A pair made of the H interstitial and a vanadium-on-Si substitution in 4H-SiC in P6_3mc, No. 186 (4H structure, spin-1 center with net charge 0, k site of the Si sublattice, roughly Cs symmetry) was studied in r2SCAN on HSE06 geometries, where its total spin-up minus spin-down population of the C atoms equals 0.08 electrons, its total spin-up minus spin-down population of the H atoms equals 0.09 electrons, its total spin-up minus spin-down population of the Si atoms equals 0.13 electrons and its total spin-up minus spin-down population of the V atoms equals 1.71 electrons.
formation of cyclo[CCHCH(O)CHCHCH]* and H* from cyclo[CH(O)CHCHCHCHCH]* on the W(110) facet was studied in rev-vdW-DF2, where its r(C···H) of the scissile bond in the transition structure equals 1.57 Å, its ν_imag of the transition state (magnitude, slab frozen) equals 1129 1/cm, its total net Bader charge of the adsorbed species in the TS geometry equals -2.00 e and its zero-point energy correction to the forward activation energy equals -0.16 eV.
Pt on Ge's site in rutile GeO2 in P42/mnm (charge +1, spin 1/2, about D2h symmetry, nucleus: Ge with 6 O at 1.85 to 1.92 Å, 3.48 Å from the atom with the most spin, mean of 4 alike) was studied in r2SCAN on HSE06 geometries, where its ⁷³Ge quadrupolar coupling constant equals 14.6 MHz and its atomic spin population (Voronoi partitioning) equals -0.002 electrons.
The Si-Si pair (Si_{Al}–Si_{Al}) in theta-Al2O3 in C2/m, No. 12 (charge +1, spin 1/2, on the Al site with 4 O at a mean 1.77 Å and the Al site with 4 O at a mean 1.77 Å, about Cs symmetry, nucleus: O with 1 Si at 1.67 Å and 2 Al at 1.92 Å, 1.67 Å from the atom with the most spin, mean of 2 alike) was studied in r2SCAN on HSE06 geometries (remark: this charge is never the stable one; in a test radical the isotropic part was over 25% off the all-electron value), where its ¹⁷O Fermi contact term equals -73.1 MHz and its anisotropic part b of the ¹⁷O hyperfine interaction (A∥ = a_iso + 2b) equals -7.43 MHz.
Within ωB97M-V//r2SCAN+rVV10, OH adsorbed on GaAs(100)-(2×2), ending in As dimers with one H each (coverage 0.78 per nm², intact) (remark: not checked against measurements; at best metastable, as a reacted form is lower in r2SCAN+rVV10; a bond of the surface opens) is found to have an adsorption energy (negative if bound) of -2.29 eV.
Within HSE06 ΔSCF on r2SCAN+rVV10 geometries, a surface Ga atom (bonded to 3 N, and to O of the adsorbate; 0.1 Å below the adsorbate-free surface's top heavy atom) beside adsorbed atomic O on clean GaN(10-10) (adsorption density 1.01 nm⁻²) (remark: its lab check passed, but had no case like this; its calibration, in a metal, may not carry over) is found to have a Ga 2p3/2 binding energy (referenced to the vacuum level of the adsorbate-free surface, calibrated to one measured line) of 1122.06 eV.
a vacancy on an O site with 2 Al taking the place of 2 neighbouring Hf near the monoclinic HfO2(001)/a-SiO2 interface (0.2 Å from interface 1 in m-HfO2) was studied in HSE06 (remark: one site in one model), where its M_tot (spin) for charge state +1 equals 1 μB and its largest atomic Hirshfeld spin population, on O, charge state +1 equals 0.77 μB.
Within PBEsol on r2SCAN geometries, dissolved Sb in NbN in P-6m2 (rich limits set by the pure elements or spontaneous vacancies, ignoring other compounds) (remark: the same calculation in r2SCAN missed its lab check; this route is in doubt) is found to have an activation energy for N-vacancy-mediated diffusion at equilibrium under Nb-rich conditions, referenced to the most stable site of 7.56 eV and a N-rich equilibrium activation enthalpy of diffusion via V_N, with its most stable site as the zero of energy of 15.54 eV.